{"compound": "Pb₇SnTe₈", "space_group": "Fm3̄m, no. 225", "method": "r2SCAN0", "theoretical smallest direct gap [eV]": 1.498}
{"compound": "KAgTe", "space_group": "P4/nmm, no. 129", "method": "PET-OMAD-S (machine-learned potential)", "volume [Å³/atom]": 29.2}
{"compound": "Au₂ZnSiS₄", "space_group": "I4̄2m, no. 121", "method": "DFT-r2SCAN", "density [g/cm³]": 6.252, "mean distance to the nearest neighbour [Å]": 2.265, "lattice constant a [Å]": 5.288, "lattice constant c [Å]": 11.70, "mean distance from the Au site to its 4 nearest neighbours [Å]": 2.507}
{"compound": "MgY₃O", "space_group": "Pm3̄m, no. 221", "method": "PET-OMAD-S (machine-learned potential)", "longitudinal speed of sound in a polycrystal [km/s]": 5.322, "transverse speed of sound in a polycrystal [km/s]": 3.114, "elastic Debye temperature [K]": 368.3}
{"compound": "ordered Ge₀.₅Si₀.₅O₂", "space_group": "Cmmm, no. 65", "system": "+2% biaxial (001) strain at constant perpendicular cell length", "method": "GAM", "energy relative to the unstrained cell [meV/atom]": 7.516, "mean in-plane stress, positive in tension [GPa]": 7.066}
{"compound": "tetragonal PbTiO3", "space_group": "P4mm", "method": "GLLB-SC", "theoretical smallest direct gap [eV]": 4.227}
{"compound": "LaRuSn", "space_group": "P4/nmm, no. 129", "method": "DFT-HSE06", "lowest optical phonon at the zone centre (negative if imaginary) [cm⁻¹]": 81.13}
{"compound": "Heusler MnCo₂Si", "method": "DFT-HSE06", "net magnetic moment [μB/atom]": 1.26, "experimental value": "saturation moment per atom 1.27 μB (ground state)"}
{"compound": "HgInPTe", "space_group": "R3m, no. 160", "system": "constrained to the HgInPSe lattice", "method": "QSGW", "theoretical smallest direct gap [eV]": 0.809}
{"compound": "Cu2HgSiSe4", "space_group": "I-42m", "method": "DFT-r2SCAN", "elastic constant C33 [GPa]": 82.52, "elastic constant C44 [GPa]": 34.57, "Poisson's ratio (Hill average)": 0.330, "longitudinal speed of sound in a polycrystal [km/s]": 4.028, "transverse speed of sound in a polycrystal [km/s]": 2.029, "elastic Debye temperature [K]": 239.8}
{"compound": "MgZn3Se2Te2", "space_group": "P3m1", "method": "DFT-PBEsol", "elastic Debye temperature [K]": 225.9}
{"compound": "ordered Ta₁.₅Nb₀.₅W₃Ni", "space_group": "Immm, no. 71", "system": "constrained to the Ta₃W₆NbMo₂ lattice", "method": "DFT-r2SCAN", "remark": "without LO-TO splitting", "highest zone-center phonon frequency [cm-1]": 235}